Computed values

Task: estimate the r2SCAN result for monoclinic Ca7Cu17O24 [#6].
Answer: μ_0M 0.020 T

Q: What does r2SCAN give for monoclinic TlIn3S5 [#12]?
A: The electron DOS mass m_de is 1.2 mₑ, the effective density of states in the conduction band at 300 K is 3.1e+19 cm^-3, the energy difference between the first and second conduction bands is 0.37 eV, the hole effective mass m_p* is 1.5 mₑ, the density of states effective mass of holes is 3.5 mₑ and the N_v at 300 K is 1.6e+20 cm^-3.

Task: estimate the HSE06 result for In3GaSn3 [P-1].
Answer: computed energy gap 0.00 eV

Q: What does r2SCAN give for orthorhombic MnSn3 [#64]?
A: The manganese electric field gradient (V_zz) is 0.48 ×10²¹ V/m², the Mn-site field-gradient asymmetry parameter is 0.69, the magnitude of e²qQ/h at the Mn site is 3.86 MHz and the highest-frequency Mn NQR line is 1.07 MHz.

Q: What does r2SCAN give for tetragonal NaAcOSe [#129]?
A: The effective mass of conduction electrons within the a–b plane is 0.26 mₑ and the electron effective mass along c is 0.33 mₑ.

Task: estimate the HSE06 result for tetragonal C12H10Br2Te [#80].
Answer: computed energy gap 3.58 eV

Task: estimate the HSE06 result for C12H9F6N4P [P21].
Answer: computed direct band gap 4.80 eV and computed band gap with SOC 4.80 eV

Task: estimate the r2SCAN result for hexagonal Zr6BSb2 [#189].
Answer: elastic tensor component C11 229 GPa, elastic tensor component C12 80.6 GPa, elastic tensor component C13 83.6 GPa, elastic tensor component C33 186 GPa and elastic tensor component C44 88.6 GPa